Within PBE+D3(BJ), S1 Se1 Sn1 [P3̄m1] (-0.8% (0001) biaxial strain) is found to have a volume of 24 Å³ per atom.